Calculated properties

rev-vdW-DF2 run on InS [R-3m], -1% biaxial strain in the (0001) plane finished: calculated band gap = 0.75 eV [observed: unstrained InS (β, orthorhombic, Pnnm): band gap = 2.07 eV (indirect)]
DFT (PBEsol) run on Ta10ZrV [C2/m] finished: volume = 17.6 Å³/atom
PET-OMat-S (machine-learned potential) run on Ag2SiS3 [Cmc21] finished: bulk modulus = 53 GPa
DFT (PBEsol) run on LaIn2BiTe3S [Pm] (remark: doubtful: the cell and its end members may not have kept one structure) finished: energy of mixing from LaIn2BiTe4 and LaIn2BiS4 in the P2/m structure = 25.66 meV/atom